cubic ordered InSb₀.₂₅As₀.₇₅ (space group No. 215) / r²SCAN+rVV10 (remark: may be too low, without LO-TO splitting) / highest phonon frequency 219 cm-1